DFT results

A (310) slab of Ta$_{8}$W [I4/mmm, tetragonal] was studied in DFT (PBEsol), where its E$_{vac}$ − E$_{F}$ equals 4.1 eV.